Sc2C3 (I4/mmm), (211) surface
functional: r2SCAN
vacuum work function: 2.48 eV

Cu2GaO4 (I41/amd), (102) surface
functional: r2SCAN
vacuum work function: 6.28 eV

orthorhombic platinum silicide(111) slab
functional: r2SCAN
vacuum work function: 5.14 eV
lab value: PtSi (Pnma): work function 5.4 eV (300 K)

V8O15(011) slab (P-1, no. 2)
functional: r2SCAN
vacuum work function: 4.87 eV

Pt8Ag(2-1-12) slab (P-31m, no. 162)
functional: r2SCAN
vacuum work function: 5.33 eV

SrAl2C2(001) slab (I4/mmm, no. 139)
functional: r2SCAN
vacuum work function: 1.77 eV

Al2TaS6(10-12) slab (P-31m, no. 162)
functional: r²SCAN+D4
vacuum work function: 5.82 eV

Ni3CuGa6(11-20) slab (P3m1, no. 156), no spin
functional: r2SCAN
vacuum work function: 4.77 eV

RhIr3Si2(013) slab (P2_1/m, no. 11)
functional: r2SCAN
vacuum work function: 5.11 eV

Ti4Tc4Si7(312) slab (I4/mmm, no. 139)
functional: r2SCAN
vacuum work function: 4.43 eV

Ga2Ti4N3(01-18) slab (R-3m, no. 166)
functional: r2SCAN
vacuum work function: 3.53 eV

SrInNb2O6(211) slab (Fm-3m, no. 225)
functional: r2SCAN
vacuum work function: 3.55 eV